Computed values

Crystal; Symmetry; Case; experiment; Method; Remark; Surface energy [J m⁻²]
(10-10)-oriented HfC surface; P63mc; 9.8 Å thick layer; HfC (phase not stated): mean surface energy = 1.825 J/m² (1773 K, multiphase equilibrium); PET-OMAD-S (machine-learned potential); -; 2.01
(10-10)-oriented Zr3CN2 surface; P-3m1; 11.3 Å thick layer; -; PET-MAD-S 1.6 (machine-learned potential); -; 2.89
(11-20)-oriented Al2Ni surface; P-3m1; 5.6 Å thick layer; -; GGA-PBEsol; -; 1.61
(1 1 0)-oriented LiMg2Ag surface; Fm-3m; 11.8 Å thick layer; -; r2SCAN+rVV10; doubtful: it includes the strain energy of another functional's geometry; 1.00